Simulation summary

Task: estimate the PBEsol result for neutral nickel on the zirconium site (NiZr) in cubic Laves phase Ni$_2$Zr (24-atom cell, Ni-rich growth conditions) (remark: doubtful: it includes the strain energy of another functional's geometry).
Answer: E$_{form}$ -1.16 eV

Task: estimate the r2SCAN result for neutral indium on the gallium site (InGa) (next to 1 As and 3 P) in ordered In$_{0.5}$Ga$_{0.5}$P$_{0.75}$As$_{0.25}$ [R3m] (relative to the pure elements, supercell of 32 atoms).
Answer: E$_{form}$ 0.11 eV

Q: What does PBEsol give for a (100)-oriented surface of ordered W$_{0.5}$Mo$_{0.5}$Si$_2$ [C2/m] (15.6 Å thin film)?
A: The surface energy is 2.71 J/m^2.

Q: What does WC give for a neutral aluminum interstitial ($\mathrm{Al_{i}}$) in Al$_3$C$_3$In [P-6m2] (28 atoms/cell)?
A: The D(E) averaged from about 0.4 eV below to about 0.4 eV above E$_F$ is 0.148 states/eV per atom.

Task: estimate the r²SCAN+rVV10 result for ordered Sc$_{0.5}$In$_{0.375}$Al$_{0.125}$N [Cm] (remark: doubtful: it includes the strain energy of another functional's geometry).
Answer: heat of formation -1.28 eV atom⁻¹

Task: estimate the PBEsol result for the (111) surface of TaRu3 [Pm-3m] (8.9 Å film).
Answer: work function Φ 4.85 eV

Q: What does PBE+D4 give for a neutral aluminum vacancy (VAl) (site 1 of 2) in AlGa$_2$P$_3$ [P3m1] (relative to the pure elements, supercell of 36 atoms) (remark: doubtful: it includes the strain energy of another functional's geometry)?
A: The E$_{form}$ is 5.17 eV.

Q: What does PBE give for neutral arsenic on the aluminum site (AsAl) (site 1 of 3) in Al$_3$As$_2$Ga$_3$P$_4$ [Pmm2] (24 atoms/cell)?
A: The mean outward displacement of first-shell atoms from the defect site is 0.131 Å and the max. displacement of host atoms is 0.137 Å.

Task: estimate the PBEsol result for a (0001)-oriented surface of hexagonal close-packed elemental silver (7.1 Å thin film).
Answer: surface energy 1.02 J/m^2
As measured, Ag (Fm-3m) has a mean surface energy of 1.14 J/m² (crystal-vapor).

Task: estimate the MACE-MPA-0 (machine-learned potential) result for a neutral Zr vacancy in BaZrO3 [I4/mcm] (30-atom cell, from the pure elements).
Answer: E$_{form}$ 15.49 eV

Task: estimate the PBEsol result for a (110)-oriented surface of AgAuIn [F-43m] (4.5 Å thin film).
Answer: D(E) averaged from about 0.2 eV below to about 0.2 eV above E$_F$ 0.389 states/eV per atom

Q: What does LDA give for a (11-20)-oriented surface of ordered PbS$_{0.6}$Te$_{0.4}$ [R-3m] (8.6 Å thin film)?
A: The CBM depth below vacuum is 3.75 eV.